DFT results

formula  space group  system  functional  result
Nb2Al2GeSi  Pmma  (001) surface, slab: large  RPBE  RPBE adsorption energy of O 0.20 eV
Rh2TeZn  I4/mmm, No. 139  -  r²SCAN  formation energy from the elements -0.14 eV/atom
As16GaIn13LiMgMn  P1, No. 1  (010) face  r2SCAN+rVV10  surface energy σ 0.68 J m-2
Be4N4Zr  Cmcm, No. 63  -  r²SCAN  K_0 204 GPa